AgRhGeS4 (space group Imma) | SCAN+rVV10 | median photon energy hν for optical transitions 3.827 eV